First-principles data

We ran DFT-PBEsol on the Σ33 (441)[1-10] symmetric tilt grain boundary in bcc W (remark: the same calculation in r2SCAN missed its lab check) and found that its grain boundary energy is 2.496 J/m².